HgZnTe2 (P-4m2) | PBE | formation energy -0.31 eV per atom